Computed values

bare TiN(100) surface, reaction Ru(EtCp)2 → C14H17Ru* + H* (by C-H scission, on the surface's metal atoms; Ru(EtCp)2 = bis(ethylcyclopentadienyl)ruthenium) at a full inhibitor layer of butanal (bound by butanal → C4H7O* + ½ H2; 5.6 per nm²), 10 Pa gas pressure, 1.78 nm² cell by transition-state theory on r2SCAN+rVV10 (remark: not checked against measurements; a higher saddle may lie on the way; an unconfirmed saddle; with estimated vibrations) -> Arrhenius activation energy of the reaction from the adsorbed state (250 °C) 3.05 eV, log10 of the prefactor of the reaction from the adsorbed state in s⁻¹ (250 °C) 13.5, log10 of the rate constant of the reaction from the adsorbed state in s⁻¹ (250 °C) -15.9, log10 of the reverse rate constant in s⁻¹ (250 °C) 10.6, log10 of the reaction probability per collision (250 °C) -27.2
amorphous SiO2 with 4.1 OH per nm², reaction O-H* + Ru(EtCp)2 → O-Ru(EtCp)* + EtCpH (Ru(EtCp)2 = bis(ethylcyclopentadienyl)ruthenium) at a full inhibitor layer of CF3COOH (bound by CF3COOH + OH* → C2O2F3* + H2O; 3.4 per nm²), less one molecule per cell,, 1.45 nm² cell, gas at 10 Pa by transition-state theory on ωB97M-V//r2SCAN+rVV10 (remark: not checked against measurements; an unconfirmed saddle; one patch of a glass that a learned potential made; the slab has a lower form; with estimated vibrations) -> Arrhenius activation energy of the reaction from the adsorbed state (250 °C) 2.85 eV, log10 of the rate constant of the reaction from the adsorbed state in s⁻¹ (250 °C) -16.4, log10 of the reverse rate constant in s⁻¹ (250 °C) 6.1, log10 of the reaction probability per collision (250 °C) -26.7
bare W(110), reaction MoOCl4 → MoOCl3* + Cl* at a full inhibitor layer of butanal (bound by butanal → C4H7O* + ½ H2; 4.0 per nm²), less one molecule per cell,, 1.48 nm² cell, gas at 10 Pa by transition-state theory on optB88-vdW//r2SCAN+rVV10 (remark: not checked against measurements; from a constrained structure, not a true saddle; the inhibitors move aside, over an unknown barrier; with estimated vibrations) -> Arrhenius activation energy of the reaction from the adsorbed state (400 °C) 0.51 eV, log10 of the rate constant of the reaction from the adsorbed state in s⁻¹ (400 °C) 9.4, log10 of the reverse rate constant in s⁻¹ (400 °C) 9.4, log10 of the forward rate per site in s⁻¹, ignoring the reverse reaction (400 °C) 4.1
a-Al<sub>2</sub>O<sub>3</sub> with an OH site density of 7.2 sites/nm², reaction [C6H5N]H* + Ru(EtCp)2 → [C6H5N]Ru(EtCp)* + EtCpH (Ru(EtCp)2 = bis(ethylcyclopentadienyl)ruthenium) at a full inhibitor layer of aniline (bound by aniline + OH* → C6H6N* + H2O; 4.5 per nm²), less one molecule per cell,, 10 Pa gas pressure, 1.11 nm² cell by transition-state theory on ωB97M-V//r2SCAN+rVV10 (remark: not checked against measurements; a higher saddle may lie on the way; crowded by its periodic images; one patch of a glass that a learned potential made; the slab has a lower form; with estimated vibrations) -> Arrhenius activation energy of the reaction from the adsorbed state (250 °C) 4.02 eV, log10 of the rate constant of the reaction from the adsorbed state in s⁻¹ (250 °C) -26.8
pristine Ru(0001), reaction Ru(EtCp)2 → C14H17Ru* + H* (by C-H scission; Ru(EtCp)2 = bis(ethylcyclopentadienyl)ruthenium) at a full inhibitor layer of 2,2,6,6-tetramethyl-3,5-heptanedione (enol) (bound by Hthd → C11H19O2* + ½ H2; 1.9 per nm²), less one molecule per cell,, 10 Pa gas pressure, 1.57 nm² cell by transition-state theory on optB88-vdW//r2SCAN+rVV10 (remark: not checked against measurements; the inhibitors move aside, over an unknown barrier; with estimated vibrations) -> Arrhenius activation energy of the reaction from the adsorbed state (250 °C) 0.89 eV, log10 of the rate constant of the reaction from the adsorbed state in s⁻¹ (250 °C) 4.5, log10 of the reverse rate constant in s⁻¹ (250 °C) 6.8, log10 of the reaction probability per collision (250 °C) -0.1
bare Co(0001), reaction Hacac → C5H7O2* + H* (by C-H scission; Hacac = acetylacetone (enol)), 0.84 nm² cell, gas at 10 Pa by transition-state theory on optB88-vdW//r2SCAN+rVV10 (remark: r2SCAN+rVV10 missed its lab check on sticking probabilities) -> Arrhenius activation energy of the reaction from the adsorbed state (250 °C) 0.28 eV, log10 of the rate constant of the reaction from the adsorbed state in s⁻¹ (250 °C) 9.7, log10 of the reverse rate constant in s⁻¹ (250 °C) 6.6, log10 of the reaction probability per collision (250 °C) -0.3
hydroxylated monoclinic ZrO<sub>2</sub> (-111) surface with a bridging OH density of 4.5 nm⁻², reaction O-H* + HfCl4 → O-HfCl3* + HCl at a full inhibitor layer of ethanol (bound by EtOH + OH* → C2H5O* + H2O; 4.5 per nm²), less one molecule per cell,, 10 Pa gas pressure, 1.33 nm² cell by transition-state theory on rev-vdW-DF2//r2SCAN+rVV10 (remark: not checked against measurements; from a constrained structure, not a true saddle; the true top may be higher; with estimated vibrations) -> Arrhenius activation energy of the reaction from the adsorbed state (250 °C) 0.66 eV, log10 of the rate constant of the reaction from the adsorbed state in s⁻¹ (250 °C) 6.8, log10 of the reaction probability per collision (250 °C) 0.0
a-HfO<sub>2</sub> with an OH site density of 6.7 sites/nm², reaction O-H* + SiMe3(NHSiMe3) → O-SiMe3* + SiMe3(NH2) (SiMe3(NHSiMe3) = hexamethyldisilazane), 10 Pa gas pressure, 1.19 nm² cell by transition-state theory on HSE06-D3(BJ)//r2SCAN+rVV10 (remark: r2SCAN+rVV10 missed its lab check on sticking probabilities; a lower path may exist; one patch of a glass that a learned potential made) -> Arrhenius activation energy of the reaction from the adsorbed state (250 °C) 1.10 eV, log10 of the rate constant of the reaction from the adsorbed state in s⁻¹ (250 °C) 0.9, log10 of the reverse rate constant in s⁻¹ (250 °C) -2.4, log10 of the reaction probability per collision (250 °C) -6.2